Simulation summary

Within HSE06, Nb3AsP2 in Cc (remark: doubtful: it includes the strain energy of another functional's geometry) is found to have a ΔE relative to the C2 configuration of 1.464 meV atom⁻¹.
Zn3HgSe2Te2 in P3m1 (biaxially strained by -1.5% in the (0001) plane) was studied in PBE, where its volume per atom equals 27.6 Å^3/atom.